crystal  symmetry  theory  B0 [GPa]
Cr₃AlMg₂S₈  R3̄m  r2SCAN  88